Computed values

Formula	Space group	System	Theory	Remark	Result
Li4Ba4BiSb3	I4mm	-	vdW-DF2	doubtful: it includes the strain energy of another functional's geometry	formation energy -1.0 eV per atom
LiNbO3-type ZnSnO3	R3c	Pd substituting for Zn, 1 in 8	HSE06	doubtful: it includes the strain energy of another functional's geometry	substitution energy 3.2 eV
ordered HgSe0.2Te0.8	No. 82	-	r2SCAN	-	formation energy -0.2 eV per atom
Pd6MnCr	No. 123	Fe_Cr defect, 1 out of 4	PBEsol	-	substitution energy -0.2 eV
Hf2Pd2Cu2InGa	P-4m2	neutral Hf vacancy (14-fold site), 32-atom cell	optB88-vdW	-	density of states within about 0.4 eV of the Fermi level 0.456 states/eV per atom
jimboite (Mn3B2O6)	-	F_O defect (site 2 of 2), 1 out of 24	DD-r²SCANH	not the ground state	theoretical widest gap near the Fermi level 2.278 eV; theoretical gap between filled and empty levels 2.006 eV; net spin moment of the cell 59 μB; largest spin moment on one atom 4.486 μB
Sr2In2O5	C2/m	(100) surface, 19.2 Å film	mBEEF	doubtful: it includes the strain energy of another functional's geometry	surface energy 0.5 J/m²
SnAlAu2Sr	No. 129	-	SOGGA11	-	theoretical band gap 0.0 eV
ordered W0.5Mo0.5S1.5Se0.5	No. 12	nanosheet, 1-layer slab	rVV10	doubtful	ionization potential 5.6 eV
GaRuNi3Y4	No. 8	-	PBEsol	-	volume 19 Å³ per atom
Cu2La	-	(110) thin film, ≈13 Å thick, Cu → Ag substitution at the outermost Cu sites	vdW-DF-cx	-	work function 3.1 eV
ordered Hf0.8Ti0.2S2	No. 164	neutral V_S defect (site 3 of 5), cell size N_atoms = 45	vdW-DF2	doubtful	theoretical widest gap near the Fermi level 0.363 eV